DFT results

| crystal | space group | case | functional | remark | result |
|---|---|---|---|---|---|
| a-Al₂O₃ (7.2 OH/nm²) | - | reaction C4H7O2* + H* → nPrCOOH at a full inhibitor layer of butanoic acid (bound by nPrCOOH + OH* → C4H7O2* + H2O; 4.5 per nm²), slab cell with a surface area of 1.11 nm² | ωB97M-V//r2SCAN+rVV10 | r2SCAN+rVV10 missed its lab check on layers' densities and losses; one patch of a glass that a learned potential made; other bonds change too; the slab has a lower form | reaction energy after desorption of the gaseous product 2.50 eV; product desorption energy 1.44 eV |
| clean (001) surface of C54-TiSi₂ | - | tetraisopropoxohafnium adsorbed, slab cell with a surface area of 1.57 nm² | RPBE//r2SCAN+rVV10 | not checked against measurements; includes a rearrangement of the surface; the slab has a lower form | molecular adsorption energy (negative if bound) -0.66 eV |
| monoclinic HfO₂ | #14 | substitutional copper on the hafnium site, total magnetization (μB): 2 for q = +1, 1 for q = 0 | HSE | the same atoms are lower as another defect; the spin is unsure; from an extrapolated curve; such values missed their lab check | energy released on relaxing charge state +1 from the equilibrium geometry of charge state 0 to its own 0.86 eV; Huang–Rhys factor S for relaxation in charge state +1 from the geometry of charge state 0 28 |
| a-InGaO (In:Ga = 3:1) | - | O atom (neighbours Ga at 1.85 Å (which has 4 O), In at 2.19 Å (5 O), In at 2.21 Å (6 O), In at 2.34 Å (5 O)), melt-quench model no. 3, without defects, 1 eV smearing, energy calibration from the experimental ZnO peak position | LAK with a full core hole on r2SCAN geometries | not checked against measurements; a learned potential made the glass | σ_peak (O K-edge absorption, 1st of 2 peaks) 0.99 Mb; σ_abs at O K-edge peak 2 of 2 0.79 Mb |
| ring C–H scission of adsorbed ethylcyclopentadiene to adsorbed EtCp and H on the (111) face of Rh | - | EtCpH: 1-ethylcyclopentadiene | rev-vdW-DF2 | not checked against measurements | reaction energy at infinite separation of the adsorbed species -0.62 eV |
| two-atom system of uncharged I and Ir in free space | - | energy: CM frame, scattering: classical, potential: repulsive part, state: lowest found | scalar-relativistic PBE0 | not checked against measurements | momentum transfer cross-section σmt at a collision energy of 100 eV 5.71 Å²; momentum transfer cross-section σmt at a collision energy of 300 eV 3.81 Å²; momentum transfer cross-section σmt at a collision energy of 1000 eV 2.21 Å²; momentum transfer cross-section σmt at a collision energy of 3000 eV 1.24 Å² |
| amorphous InGaZnO₄ generated with a cooling rate of 3 K/ps | - | O atom (bonded to 2 In, 1 Ga and 1 Zn at 1.87 to 2.36 Å), quenched structure 3, no defects | HSE06 on r2SCAN geometries | such values missed their lab check; a learned potential made the glass | NQCC C_Q for ¹⁷O 4.95 MHz |
| Mo(110)-(2×1) with 0.5 ML of O in threefold hollow sites | - | surface O atom (bonded to 3 Mo, and to Si of the adsorbate; 0.1 Å above the adsorbate-free surface's top heavy atom) beside intact adsorbed SiF4, adsorbed at an areal density of 0.89/nm² | r2SCAN+rVV10 | partly dissociated, with a bond stretched by over 18%; at best metastable, as a reacted form is lower | minimum O–Mo bond length 2.11 Å; d_max(O–Mo) 2.20 Å; O–Si(ads) bond length 1.72 Å |
| the gas-phase reaction MoCl5 + Si(OH)(NH2)3 → Mo(OSi(NH2)3)Cl4 + HCl | - | second reactant: a molecular model of a silanol on nitride; surface modeled: silicon nitride | PBE0-D3(BJ)//ωB97X-D3(BJ) | not checked against measurements | activation enthalpy at 298 K relative to the separated reactants on the doublet surface -20.2 kJ mol⁻¹ |
| the reaction MoO2(NH)Cl* → MoO2(NH)* + Cl* on Mo/N-terminated β-Mo2N(001) | - | - | rev-vdW-DF2 | the program warned about an electronic state | transition-state Mo–Cl bond length for the bond being broken 3.35 Å; abs(ν_imag) at the TS, rigid slab 79 1/cm; net charge on the adsorbate at the saddle point (Bader partitioning) -1.83 e; change in forward activation energy on including zero-point energy -0.02 eV |
| quartz (SiO₂) | #154 | lithium interstitial, charge 0, spin 1/2, about C1 symmetry, nucleus: Si with 4 O at 1.65 to 1.76 Å, with the most spin | PBEsol on HSE06 geometries | this charge is never the stable one; its structure isn't quite that of the measured centre | net spin within the atom's Voronoi cell 0.464 electrons |
| diffusion of the Al interstitial or interstitialcy along the Σ19 (331)[1-10] symmetric tilt grain boundary in diamond-cubic Si | - | charge state of the defect: +1 | HSE | not checked against measurements; no finite-size charge correction | ΔEm ([11̄0]) 0.71 eV; ΔEm ([116̄]) 1.93 eV |
| CoCl₂(101̄4) plus one CoCl₂ unit | - | reaction Co(CH3)* + Cl* + CH4(g) → Co(CH3)2* + HCl(g) at the added Co atom (originally bonded to 4 Cl), A = 1.49 nm² per surface cell | r2SCAN+rVV10 | not checked against measurements; another spin state is close in energy | reaction energy of the ligand uptake step 1.85 eV |
| Si–N bond cleavage by F⁻ in the silicon nitride cluster model Si(NH₂)₃-NHSi(NH₂)₃ in aqueous solution | - | microsolvated by 3 extra waters, 1 mol/L etchant, associative route | LC-ωPBE-D3(BJ)/SMD//B3LYP-D4 | this method missed its lab check; ωB97M-V's Si-N barriers are far below those from measured etch rates | overall free-energy barrier ΔG‡ (25 °C, largest climb from the reactants or any earlier minimum) 81.7 kJ mol⁻¹; log10 k (Eyring, per bond, k in s⁻¹, 25 °C, 1 M etchant) -1.5 |
| gaseous GaCl2(Me-amd)⁺ | - | doublet, cation of: dichloro(N,N'-dimethylacetamidinato)gallium | ωB97X-D3(BJ) | - | Hirshfeld partial charge on gallium 0.53 e; partial charge per Cl atom (Hirshfeld) -0.15 e; Hirshfeld charge on the N,N'-dimethylacetamidinato ligand 0.78 e; Hirshfeld spin on Ga 0.01; Hirshfeld Nα − Nβ for each Cl atom 0.00; Hirshfeld spin population on the N,N'-dimethylacetamidinato ligand 0.98 |
| WF₂(NH₂) → WF₂ + NH₂ (gas phase) | - | - | CCSD(T)//ωB97X-D3(BJ) | not checked against measurements; a ground state's spin is unsure | BDE(0 K) 3.79 eV |
| gaseous SiHCl | - | name: chlorosilylene | r2SCAN-D4//ωB97X-D3(BJ) | not checked against measurements | EA_v 1.19 eV; anion vertical detachment energy 1.50 eV |
| beta-Ga₂O₃ | #12 | substitutional nitrogen on the oxygen site, at the O site with 3 Ga neighbors (average distance 1.91 Å), spin moment 1 μB in the +2 charge state and 0 μB in the +1 charge state, with the +1 charge state in a metastable structure | HISS | - | generalised configuration coordinate offset ΔQ between the +2 and +1 charge states 4.76 amu^½ Å; largest single-atom relaxation between charge states +2 and +1 0.46 Å |
| an isolated pair of neutral C and Tl atoms | - | lowest electronic state found, relative to the separate atoms | scalar-relativistic Hartree-Fock | not checked against measurements; lacks spin-orbit coupling, which matters here | interatomic potential at 0.8 Å 155.6 eV; interatomic potential at 0.9 Å 96.47 eV; interatomic potential at 1 Å 61.40 eV; interatomic potential at 1.1 Å 39.72 eV; interatomic potential at 1.2 Å 25.91 eV; interatomic potential at 1.3 Å 16.96 eV |
| dimerized Si₀.₅Ge₀.₅(100)-(2×1) with all dimer atoms singly capped by chlorine | - | etch step (*Ge)SiCl3 → *GeCl + SiCl2(g) (SiCl2 leaving; once the site has reacted with 2 HCl), before its 2.03 and 2.43 Å bonds break, the reacting Si has bonded neighbors Cl at 2.03, 2.03, 2.04 Å and Ge at 2.43 Å, simulation cell area 1.22 nm² | transition-state theory on RPBE//r2SCAN+rVV10 | r2SCAN+rVV10 missed its lab check on barriers; includes the strain of a crowded layer; one random arrangement of the alloy | common logarithm of the barrier-crossing rate coefficient in s⁻¹ at 25 °C -10.1; common logarithm of the barrier-crossing rate coefficient in s⁻¹ at 250 °C 0.1; common logarithm of the barrier-crossing rate coefficient in s⁻¹ at 600 °C 5.6 |
| wurtzite GaN alloyed with Sc at 45.8% of the cation sites | - | zero stress, single Ga₂₆Sc₂₂N₄₈ SQS, homogeneous polarization switching via the nonpolar h-BN-like phase | LDA | - | spontaneous polarization Ps (half the switched charge along c) 108.4 μC/cm2 |
| the gas-phase dissociative electron attachment e⁻ + InMe2Br → InMeBr + CH3⁻ | - | - | r2SCAN-D4//ωB97X-D3(BJ) | not checked against measurements | thermodynamic energy threshold E_thr at 0 K 2.48 eV |
| Pbcn-phase ZrO₂ with In and Ta substituting 12.5% and 12.5% of the cations, respectively | - | stress-free, Zr₂₄In₄Ta₄O₆₄ SQS supercell, one configuration | r2SCAN+rVV10 | - | cell volume normalised by the number of cation sites 36.61 Å³ |
| gaseous SiCl3OCH3 | - | - | PBE0-D3(BJ) | - | C–H distance 1.09 Å; C–O distance 1.42 Å; Si–O distance 1.61 Å; smallest Si-Cl internuclear separation 2.020 Å; maximum Si-Cl bond length 2.03 Å |
| H2O/2OH defect from one additional water molecule in amorphous In-Ga-Zn-O (cation composition 4:2:3) | - | at a site beside a void where it rests at charge 0 as two hydroxyls, with O bonded to In at 2.21 Å, In at 2.24 Å, Zn at 2.44 Å, and O bonded to In at 2.17 Å, In at 2.21 Å | HSE06 (relaxed in HSE06) | a learned potential made the glass; not checked against measurements, and a related check on crystals missed; one site in one model | E(2 OH) − E(intact molecule) -0.36 eV |
| CH₃C overlayer on CoAl(110) with both Al and Co exposed | - | lateral cell area: 0.91 nm² | RPBE//rev-vdW-DF2 | not checked against measurements; a forced packing, past saturation; may include the slab's own magnetism | ΔEf per adsorbate at 9.9 nm^-2 vs. CH₄(g) and H₂(g), mean 3.00 eV |
| F-terminated m-ZrO₂(1̄11) (18.0 F nm⁻²) | - | ligand transfer F* + Ga(NMe2)3 → NMe2* + GaF(NMe2)2, which hands NMe2 to a top Zr atom (originally bonded to 5 F and 3 O), A = 1.33 nm² per surface cell | HSE06-D3(BJ)//r2SCAN+rVV10 | r2SCAN+rVV10 missed its lab check on barriers; a higher saddle may lie on the way; a lower path may exist; the starting site has a lower form; the surface is metastable, as it has a lower form | activation energy from the adsorbed state 0.48 eV; apparent activation barrier relative to the separated reactants -0.72 eV; reverse barrier height referenced to the adsorbed products 0.68 eV; maximum energy climb along the path through desorption, from any state to a later one 1.61 eV |
| wurtzite AlN | P63mc | interstitial H, charge -1 | r²SCAN | - | on-site force constant of H along the softest direction 6.8 eV/Å²; H self-force constant in the principal direction of intermediate stiffness 10.5 eV/Å²; on-site IFC of H (stiffest axis) 10.5 eV/Å² |
| single Ti atom on defective monolayer h-BN (free-standing, single N vacancy) | - | landing site for approach from below | r2SCAN+rVV10 | this method missed its lab check | height above the mid-plane of the sheet -1.81 Å |
| CCN(a) → CN(a) + C(a) on the iridium (111) surface | - | - | r2SCAN+rVV10//rev-vdW-DF2 | not checked against measurements | reaction energy at infinite separation of the adsorbed species -0.10 eV |
| Ti2N | P42/mnm | Ag migration by the vacancy mechanism, on Ti's site, paired with a vacancy of Ti | RPBE on r2SCAN geometries | the same calculation in r2SCAN missed its lab check | Q at fixed vacancy concentration 1.59 eV |
| the gas-phase dissociation InH3(OH2)⁻ (in loosely held pieces) → InH3⁻ + H2O | - | - | ωB97M-V//ωB97X-D3(BJ) | not checked against measurements | dissociation energy at 0 K 0.39 eV |